Calculations on tetragonal VWSn (I4/mmm, No. 139) with DFT (r2SCAN) yield a volume of 17.9 Å³/atom.
Calculations on the tetragonal TaNbCrRu (110) surface (P4mm, No. 99) (4.4 Å film) with MS-PBEl (remark: doubtful: it includes the strain energy of another functional's geometry) yield a surface energy of 2.73 J/m2.
Calculations on the monoclinic MoGaO3 (110) surface (C2/c, No. 15) (13.4 Å film) with DFT-PBEsol (remark: not the ground state) yield an electron affinity of 4.02 eV.
Calculations on orthorhombic Mn3Al3Si2Ge (Fmm2, No. 42) with TM (remark: doubtful: the cell isn't fully relaxed) yield a calculated band gap of 0.65 eV.
Calculations on the (110) surface of MgSc2In (Pmmm) (5.2 Å film) with DFT (r2SCAN) yield a density of states within about 0.2 eV of the Fermi level of 1.465 states/eV per atom.
With BEEF-vdW, we obtain for B substituting for N (next to 2 Hf and 4 Y) in Y4HfN5 (I4/m) (1 in 15) a substitution energy of 3.63 eV.
Calculations on tetragonal CdZnGe2As4 (I-4, No. 82) with DFT-PBEsol yield a shear modulus (Hill average) of 33.25 GPa, a Young's modulus (Hill average) of 85.01 GPa, an elastic constant C11 of 94.94 GPa, an elastic constant C12 of 48.48 GPa, an elastic constant C13 of 49.52 GPa and an elastic constant C33 of 90.89 GPa.
With DFT (r2SCAN), we obtain for monoclinic CsCrTe2 (C2/m, No. 12) a volume of 33.0 Å³/atom.
Calculations on neutral antisite In on the Mg sublattice (site 4 of 4) in tetragonal Sr2Mg5In3 (P-4m2, No. 115) (30-atom cell, from the pure elements) with DFT (r2SCAN) yield a formation energy of -0.92 eV.
With DFT (r2SCAN), we obtain for an I dopant on a Te site in trigonal HgZn3S3Te (P3m1, No. 156) (1 in 4) a lattice constant a of 4.031 Å, a lattice constant c of 13.45 Å, a mean distance from the doped site to its 4 nearest neighbours of 2.807 Å and a change in volume per atom of 1.448 %.
Calculations on neutral F in an interstitial position in monoclinic Mg6CdZnO8 (C2/m, No. 12) (32-atom cell, from the pure elements) with r2SCAN+D4 yield a formation energy of 0.52 eV.
Calculations on the (100) surface of CaZrP (P4/nmm) (10.2 Å film) with rVV10 yield a density of states within about 0.2 eV of the Fermi level of 0.643 states/eV per atom.